KGeAs (R3m) by GGA-PBEsol (remark: without LO-TO splitting) => highest zone-center phonon frequency 261 cm⁻¹
InGa4AlSb6 (P3m1) by GGA-PBEsol (remark: without LO-TO splitting) => highest zone-center phonon frequency 317 cm⁻¹
bismuth selenochloride (P63mc), cell parameters taken from BiSeBr by r²SCAN+D3(BJ) (remark: without LO-TO splitting) => highest zone-center phonon frequency 208 cm⁻¹
Mg2Cd3S3Se2 (R3m), -1.5% biaxial strain in the (0001) plane by HSE (remark: without LO-TO splitting) => highest zone-center phonon frequency 369 cm⁻¹
Ba2HfTiRh2Sb4 (C222) by GGA-PBEsol (remark: without LO-TO splitting) => highest zone-center phonon frequency 278 cm⁻¹
Ga2Al3PAs4 (R3m) by r²SCAN (remark: without LO-TO splitting) => highest zone-center phonon frequency 439 cm⁻¹
Fr2ScInI6 (Fm-3m) by r²SCAN+D3(BJ)-ATM (remark: without LO-TO splitting) => highest zone-center phonon frequency 197 cm⁻¹
CrIr5 (P-62m) by HSE (remark: without LO-TO splitting) => highest zone-center phonon frequency 245 cm⁻¹
Cs2Pb2I2Cl3Br (Amm2), under +3.6% shear between [100] and [001] by SG4 (remark: without LO-TO splitting) => highest zone-center phonon frequency 216 cm⁻¹
Al3Ga2Sb2As3 (Cm) by r²SCAN (remark: without LO-TO splitting) => highest zone-center phonon frequency 355 cm⁻¹
AgTeF6 (Fm-3m), biaxially strained by +2.4% in the (111) plane, cell otherwise fixed by r²SCAN (remark: without LO-TO splitting) => highest zone-center phonon frequency 447 cm⁻¹
MgSn2S2Se (Immm) by GGA-PBEsol (remark: without LO-TO splitting) => highest zone-center phonon frequency 217 cm⁻¹
ScZr2HgN (P4/mmm) by GGA-PBEsol (remark: without LO-TO splitting) => highest zone-center phonon frequency 557 cm⁻¹
SiCl3 (R-3), at 8 GPa by PBEsol+D3 (remark: without LO-TO splitting) => highest zone-center phonon frequency 652 cm⁻¹
GaAl3P3Sb (Cm) by r²SCAN (remark: without LO-TO splitting) => highest zone-center phonon frequency 423 cm⁻¹
InGa3Te3S (P3m1), +1% biaxial strain in the (0001) plane by r²SCAN+D3(BJ) (remark: without LO-TO splitting) => highest zone-center phonon frequency 288 cm⁻¹